Simulation summary

LaBrI2 (Cmcm) was studied in MACE-MPA-0+D3(BJ) (machine-learned potential), where its frequency of the lowest Γ-point optical mode (negative values denote imaginary frequencies) equals 43.52 1/cm. Ti5In4 (I4/mmm) was studied in MACE-MPA-0 (machine-learned potential), where its frequency of the lowest Γ-point optical mode (negative values denote imaginary frequencies) equals -72.01 1/cm. ScHfIrPd (F-43m) was studied in PET-OMat-S (machine-learned potential), where its frequency of the lowest Γ-point optical mode (negative values denote imaginary frequencies) equals 76.22 1/cm. Within DFT-PBEsol, Ga2AlAs3 (C2) is found to have a frequency of the lowest Γ-point optical mode (negative values denote imaginary frequencies) of 72.49 1/cm. CaHgO2 (P63/mmc) was studied in DFT-PBEsol, where its frequency of the lowest Γ-point optical mode (negative values denote imaginary frequencies) equals 24.97 1/cm. Within DFT-PBEsol, FeNi2 (Cmcm) is found to have a frequency of the lowest Γ-point optical mode (negative values denote imaginary frequencies) of 186.7 1/cm. Co2NiAl5 (I4mm) was studied in DFT-PBEsol, where its frequency of the lowest Γ-point optical mode (negative values denote imaginary frequencies) equals 99.13 1/cm. Within PET-MAD-S 1.6 (machine-learned potential), Rb4HfTe4 (I-42m) is found to have a frequency of the lowest Γ-point optical mode (negative values denote imaginary frequencies) of 35.64 1/cm. Nb2CrFe3 (P63/mmc) was studied in MACE-MPA-0 (machine-learned potential), where its frequency of the lowest Γ-point optical mode (negative values denote imaginary frequencies) equals 90.48 1/cm. Al2B2P3As (P3m1) was studied in PET-MAD-S 1.6 (machine-learned potential), where its frequency of the lowest Γ-point optical mode (negative values denote imaginary frequencies) equals 74.43 1/cm. TaWMoSi6 (I4mm) was studied in DFT-PBEsol, where its frequency of the lowest Γ-point optical mode (negative values denote imaginary frequencies) equals 117.2 1/cm. Within PET-MAD-S 1.6 (machine-learned potential), Ba3Ca4 (I4/mmm) (remark: doubtful: it relaxed to a cell whose proportions differ from the given one's by over 8%) is found to have a frequency of the lowest Γ-point optical mode (negative values denote imaginary frequencies) of 38.87 1/cm. Within MACE-MPA-0 (machine-learned potential), RhBi4 (P4/nbm) is found to have a frequency of the lowest Γ-point optical mode (negative values denote imaginary frequencies) of 29.18 1/cm. Within DFT-PBEsol, Mg2HgZnS4 (P3m1) is found to have a frequency of the lowest Γ-point optical mode (negative values denote imaginary frequencies) of 29.21 1/cm. Within DFT-PBEsol, Zr2NbCN2 (P-3m1) is found to have a frequency of the lowest Γ-point optical mode (negative values denote imaginary frequencies) of 142.6 1/cm. MnFe8 (I4/mmm) was studied in PET-OMat-S (machine-learned potential), where its frequency of the lowest Γ-point optical mode (negative values denote imaginary frequencies) equals 137.4 1/cm. Within DFT-PBEsol, HfTa2NbC4 (R3m) is found to have a frequency of the lowest Γ-point optical mode (negative values denote imaginary frequencies) of 103.2 1/cm. Within MACE-MPA-0 (machine-learned potential), Pd5Te (Cmmm) is found to have a frequency of the lowest Γ-point optical mode (negative values denote imaginary frequencies) of 42.21 1/cm. Sr3Al2Sn4 (C2/m) was studied in DFT-PBEsol, where its frequency of the lowest Γ-point optical mode (negative values denote imaginary frequencies) equals 39.72 1/cm. Within MACE-MPA-0 (machine-learned potential), TaCoNiSi3 (R3m) is found to have a frequency of the lowest Γ-point optical mode (negative values denote imaginary frequencies) of 98.52 1/cm. Co2PtNiCu4 (P3m1) was studied in MACE-MPA-0 (machine-learned potential), where its frequency of the lowest Γ-point optical mode (negative values denote imaginary frequencies) equals 35.59 1/cm. Within PET-MAD-S 1.6 (machine-learned potential), RuPdGa2 (P4/mmm) is found to have a frequency of the lowest Γ-point optical mode (negative values denote imaginary frequencies) of 99.64 1/cm. Within PET-OMat-S (machine-learned potential), Ti2PdCu2Zn2 (R-3m) is found to have a frequency of the lowest Γ-point optical mode (negative values denote imaginary frequencies) of 95.80 1/cm. BaIrRhCu (R3m) was studied in DFT-PBEsol, where its frequency of the lowest Γ-point optical mode (negative values denote imaginary frequencies) equals 47.96 1/cm.